Computed values

formula  space group  case  functional  remark  energy of substitution [eV]
α-titanium sesquioxide  -  point defect Hf(Ti), 1-in-16 replacement  DFT-r2SCAN  doubtful  0.04
Nb3SnS6  P6322  point defect Ta(Nb) (site 2 of 2), 1-in-12 replacement  DFT-PBEsol  -  0.11
Ba2ScAgO4  P4/mmm  point defect Cd(Sc), 1-in-4 replacement  r²SCAN-L  doubtful: it includes the strain energy of another functional's geometry  7.79
magnesium silicide (Mg2Si)  Fm-3m  point defect Pt(Mg), 1-in-16 replacement  AM05  doubtful: it includes the strain energy of another functional's geometry  -0.10
HfCrRuAl  F-43m  point defect Mo(Cr), 1-in-8 replacement  DFT (LDA)  -  0.61
chalcopyrite AIS  -  point defect W(In), 1-in-8 replacement  PET-OMat-S (machine-learned potential)  -  2.45
Sn2Si5C6Ge  R3m  point defect B(C) (site 4 of 6), 1-in-18 replacement  PET-OMat-S (machine-learned potential)  -  -0.16
Hf3ZrC2  R-3m  Sc substituting for Hf, 1 in 12  BEEF-vdW  doubtful: it includes the strain energy of another functional's geometry  0.27
Al2B3As3Sb2  C2  point defect Ge(Al) (site 2 of 2), 1-in-10 replacement  DFT-PBEsol  doubtful: it relaxed to a cell whose proportions differ from the given one's by over 8%  1.11
TiNbSi2As2  P4mm  point defect Mn(Ti), 1-in-4 replacement  AM05  doubtful: it includes the strain energy of another functional's geometry  2.00
lithium indium diphosphate (LiInP2O7)  P21  point defect Mg(Li), 1-in-6 replacement  MS1  doubtful: it includes the strain energy of another functional's geometry  1.29
Ca3SiO  Imma  Se substituting for Si, 1 in 6  optPBE-vdW  -  -0.68
WAlO4  C2/m  point defect Sb(W), 1-in-6 replacement  optB88-vdW  doubtful: it includes the strain energy of another functional's geometry  4.45
yttrium hexaboride (YB6)  Pm-3m  point defect Se(B), 1-in-24 replacement  DFT-PBEsol  doubtful  3.62
Ag3SiF7  Cm  point defect Sb(Si), 1-in-4 replacement  DFT (LDA)  doubtful: it includes the strain energy of another functional's geometry  6.39
Hf8CN4  R-3m  point defect O(N) (site 2 of 2), 1-in-8 replacement  SevenNet-0 (machine-learned potential)  -  -0.93
Sn3Si5Ge8  Pm  Ga substituting for Si (site 3 of 5), 1 in 10  DFT-HSE06  doubtful: it includes the strain energy of another functional's geometry  -0.04
WSTe  -  point defect As(Te) in a sheet, 1-in-12 replacement  DFT-r2SCAN  -  0.78
MgLaPt4Al2  R-3m  point defect Si(Al), 1-in-8 replacement  DFT-r2SCAN  -  0.72
Ga5AlNP5  Pm  In substituting for Ga (site 4 of 5), 1 in 10  PET-OMat-S+D3(BJ) (machine-learned potential)  -  0.65
chalcopyrite cadmium germanium arsenide  I-42d  point defect Al(Ge), 1-in-10 replacement  DFT-HSE06  -  -0.31
ZrMo2VS8  Imm2  point defect W(Mo), 1-in-4 replacement  BEEF-vdW  doubtful: it includes the strain energy of another functional's geometry  0.18
Cd2Hg3Zn2Te7  Cm  point defect Se(Te) (site 3 of 7), 1-in-21 replacement  DFT-PBEsol  -  -0.09
Cu2BiInSe4  I-42m  Ti substituting for Bi, 1 in 4  DFT-r2SCAN  -  -2.22
C15 ytterbium dialuminide  -  point defect Cd(Al), 1-in-16 replacement  DFT-PBEsol  -  0.42
4Hb-tantalum(IV) sulfide  -  point defect Cd(Ta) (site 2 of 2), 1-in-12 replacement  optB88-vdW  -  3.98
VCo3  Pm-3m  W substituting for V, 1 in 8  DFT-r2SCAN  -  0.60
YScIn2N4  P21/m  La substituting for Y, 1 in 4  DFT-PBEsol  -  1.32
Sr2Pt4Ga3Sn  P-4m2  point defect Pb(Sn), 1-in-4 replacement  DFT-r2SCAN  -  0.77
RhIn2  P4/mmm  point defect Pd(Rh), 1-in-8 replacement  r²SCAN+rVV10  -  0.15
B3 AlAs  -  bromine atom occupying an arsenic lattice site, 1/27 substitution  DFT-r2SCAN  doubtful  2.61
Hf4Co7Ge6  Im-3m  Sc substituting for Hf, 1 in 8  DFT-HSE06  -  -0.70